Simulation summary

Zr-Zn-Al compound Zr2Zn3Al3 in Pmmm, +0.75% equibiaxial strain in (100)
functional: PET-MAD-S 1.6 (machine-learned potential)
volume: 16.7 Å³/atom